Calculated properties

Crystal; Symmetry; Case; Theory; Remark; Result
interstitial oxygen in amorphous indium gallium zinc oxide (In:Ga:Zn = 1:1:4); -; at a site where it rests at charge 0 as a peroxide ion, with O bonded to Zn at 2.02 Å, Zn at 2.06 Å, In at 2.62 Å, and O bonded to Zn at 2.03 Å, Zn at 2.05 Å, Zn at 2.10 Å; HSE06 hybrid DFT; "a learned potential made the glass; not checked against measurements, and a related check on crystals missed; a single hole may be bound too weakly; one site in one model"; effective U parameter (correlation energy) -0.43 eV
TiN(111) bearing a full monolayer of O on the next N sites, one third of them capped with H, vs. amorphous HfO₂ at 6.7 OH/nm²; -; "initial uptake of MoO2Cl2 after the inhibitor acetylacetone (enol) (100 Pa; a layer with a one-molecule gap in each cell wherever it stays), gas-phase precursor at a pressure of 10 Pa"; transition-state theory on rev-vdW-DF2//r²SCAN+rVV10 (no better than guessing on published processes); "this method missed its lab check on sticking probabilities; first steps on ideal surfaces, not a film's selectivity; one patch of a glass that a learned potential made; the limits are for a further step that takes 1 s or no time; this approach missed its lab check on selectivity; uptake on HfO2 is rough; uptake on oxidised TiN is rough"; "lower bound of log10 of the oxidized-TiN-to-HfO₂ uptake-rate ratio at 250 °C -1.9; upper estimate of the log10 relative uptake rate, surface-oxidized TiN versus HfO₂, at 250 °C 0.9"
clean (101̄0)-oriented GaN surface; -; neutral S atom on N's site, surface cell area 1.32 nm²; rev-vdW-DF2//r²SCAN+rVV10; "r2SCAN+rVV10 missed its lab check; the reference has a trapped carrier, so it depends on that one's depth"; "E(top layer) − E(layer 6) -2.62 eV; segregation energy, 6th atomic layer → 2nd atomic layer (negative = favourable) -0.75 eV; E_seg (layer 6 → layer 3), negative if favorable -0.73 eV; E_seg, 6th → 4th layer (negative if favorable) -0.20 eV"
gaseous IrCl; -; name: iridium monochloride; B2GP-PLYP-D3(BJ)//ωB97X-D3(BJ); the singlet is spin-contaminated, so the true gap is probably about twice this; electronic energy difference (singlet minus triplet) 0.40 eV
InGaZnO4; P2/m; In on Zn's site, Ga and Zn ordered in rows, charge +1; r2SCAN meta-GGA; -; "average partial charge from Bader analysis of 2 zinc atoms 3.4 Å away from the defect center 1.33 e; Bader partial charge q on one indium atom lying 3.6 Å from the defect center 1.94 e"
Pt/1H-TaS₂ free-standing monolayer with one S2 double vacancy, both S atoms of a column removed (one Pt atom); -; -; rev-vdW-DF2; the same calculation in r2SCAN+rVV10 missed its lab check; "E_ads at the most favorable site, referenced to the isolated atom, positive for binding 7.15 eV; relative energy of the permeation transition state (reference: isolated atom) -6.08 eV; most favourable site energy per Pt atom relative to bulk Pt -1.25 eV; saddle-point energy for Pt permeation through the sheet, relative to bulk Pt -0.18 eV; energy relative to an adatom on the pristine sheet at its deepest site -3.11 eV; energy difference between the penetration transition state and an adatom on the pristine sheet, positive if the transition state is higher -2.04 eV"
otherwise H-terminated Si(001)-2×1; -; "band of the antisymmetric deformation of GeH3 bonded to Ge (mixed with the antisymmetric deformation of GeH3 bonded to Si; 3 modes per cell) at the reacting site after the step Ge2H6(g) → GeH3* + GeH3* (at neighbouring atoms of two dimers in one row (bare Si and bare Ge)), 2.4 nm² supercell"; r²SCAN+rVV10; "not checked against measurements; this method's intensities are noisy on Si and Ge, and weak ones by twofold or more; the product may have lower forms"; I_IR per cell (E ⊥ surface) 3.2 km/mol
clean C54-TiSi₂(001) slab; -; "F atom (in F4Mo; bonded to Mo; one of 2 alike) of reacted MoF6 (split into F4Mo (on Si and Ti) and 2 × F (on Ti)), surface coverage 0.64 nm⁻²"; r²SCAN ΔSCF on r²SCAN+rVV10 geometries; "not checked against measurements; the thin slab distorts; the surface is metastable, as it has a lower form; other products may be lower"; "F 1s BE shift (after adding the work function of the surface without adsorbates, reference: F attached to Mo in MoF₆ vapor) -5.65 eV; F 1s XPS shift due to initial-state effects, relative to Mo-bound F in MoF₆ vapor, after adding the work function of the surface without adsorbate -2.82 eV; screening term in ΔE_B(F 1s) relative to Mo-bound F in MoF₆(g), with the adsorbate-free work function φ added to the Fermi-referenced E_B -2.83 eV"